Calculated properties

Task: estimate the r2SCAN shifted to the HSE06 gap result for Sr2La3NpN6 (space group #12).
Answer: refractive index at 589 nm (at 33° from a) 2.32, refractive index at 589 nm (along b) 2.85 and refractive index at 589 nm (at 53° from c) 2.98

Q: What does r2SCAN meta-GGA give for CrFe2Rh5 (space group #55)?
A: The nearest neighbours (Cr–Rh) is 2.61 Å and the nearest neighbours (Fe–Rh) is 2.64 Å.

Q: What does r2SCAN meta-GGA give for Rb4Au7Sn2 (space group R-3m)?
A: The electrons per atom (filled shells, Sn 5p) is 3.1 and the band centre from the Fermi level (filled shells, Sn 5p) is -2.87 eV.

Q: What does r2SCAN meta-GGA give for Ca2TiIr4Ge3 (space group #115)?
A: The reflectance (450 nm) is 47 %, the reflectance (550 nm) is 44 %, the reflectance (633 nm) is 52 % and the reflectance (650 nm) is 52 %.

Task: estimate the r2SCAN meta-GGA result for Cr3PdP4 (space group #6).
Answer: elastic constant (C46) 7.9 GPa

Task: estimate the r2SCAN+rVV10 result for Sn8Sb3 (space group #166).
Answer: states at Fermi level with spin-orbit coupling 0.48 per eV per atom

Q: What does r2SCAN meta-GGA give for SrTaO2N (space group #9)?
A: The elastic constant (C46) is 41.4 GPa.

Task: estimate the r2SCAN meta-GGA result for Cr2Ni5Ir (space group #55).
Answer: states at Fermi level with spin-orbit coupling 0.95 per eV per atom and cohesive energy with spin-orbit coupling 4.56 eV/atom